First-principles data

With HSE06 ΔSCF on r2SCAN+rVV10 geometries, we obtain for an N atom (in C4H10N; bonded to 2 C, and to Zr of the surface) of reacted Ta(NtBu)(NEt2)3 (split into C12H29N3Ta (on O and Zr) and C4H10N (on Zr)) on bare monoclinic ZrO2(-111) (coverage 0.56 per nm²) (remark: its lab check passed, but had no case like this; other products may be lower) a core-level N 1s binding energy (from the vacuum level of the adsorbate-free surface, calibrated to one measured line) of 402.13 eV.